* LaRhSb2 [P4/nmm], (101) surface, 12.0 Å film: HSE D(E) averaged from about 0.2 eV below to about 0.2 eV above EF 0.391 states/eV per atom
* (1 1 0)-oriented Y4ScAg5 surface [P4/mmm], 7.4 Å film: HSE D(E) averaged from about 0.2 eV below to about 0.2 eV above EF 0.710 states/eV per atom